FePt$_6$Cu (space group P4/mmm), Zn dopant on a Cu site (Zn$_\text{Cu}$), 1 in 4 by r²SCAN (remark: doubtful: it includes the strain energy of another functional's geometry) -> substitution energy -0.94 eV
B4C (space group Cm), Ge substituting for C (site 1 of 3), 1 in 12 by r²SCAN -> substitution energy 2.27 eV
W$_3$B$_2$ (space group P4/mbm), C dopant on a B site (C$_\text{B}$), 1 in 12 by SG4 -> substitution energy 2.24 eV
CaMg$_8$ (space group I4/mmm), Zn dopant on a Mg site (Zn$_\text{Mg}$) (next to 1 Ca and 11 Mg), 1 in 24 by r2SCAN+D3(BJ) -> substitution energy 0.02 eV
Ge$_3$N$_4$ (space group I4$_1$/amd), Bi dopant on a Ge site (Bi$_\text{Ge}$) (4-fold site), 1 in 12 by MACE-MPA-0 (machine-learned potential) -> substitution energy 2.44 eV
VAl$_{12}$ (space group Im$\bar{3}$), Ga dopant on an Al site (Ga$_\text{Al}$), 1 in 24 by HSE06 -> substitution energy 0.03 eV
β-As$_2$Te$_3$ (space group R$\bar{3}$m), P dopant on an As site (P$_\text{As}$), 1 in 14 by PBEsol+D3(BJ) (remark: doubtful: it includes the strain energy of another functional's geometry) -> substitution energy 0.77 eV
Sn$_3$Ge$_4$ (space group P$\bar{1}$), Tl dopant on a Sn site (Tl$_\text{Sn}$) (site 3 of 3), 1 in 12 by HSE06 (remark: doubtful: it includes the strain energy of another functional's geometry) -> substitution energy 0.89 eV
Ti6C5F (space group C2/m), N substituting for C (site 2 of 3), 1 in 20 by HSE06 -> substitution energy -1.65 eV
ordered In$_{0.6}$Al$_{0.4}$Sb (space group R3m), Ga dopant on an Al site (Ga$_\text{Al}$) (site 2 of 2), 1 in 8 by HSE06 -> substitution energy 0.11 eV
WFeCo$_2$ (space group P4/mmm), Ru dopant on a Fe site (Ru$_\text{Fe}$), 1 in 8 by r²SCAN (remark: doubtful: the cells may be in different spin or electronic states, so their differences needn't come from the stated change) -> substitution energy -0.44 eV
MgRhCo$_2$C (space group Pmmm), Al dopant on a Mg site (Al$_\text{Mg}$), 1 in 6 by N12 (remark: doubtful: it includes the strain energy of another functional's geometry) -> substitution energy -0.74 eV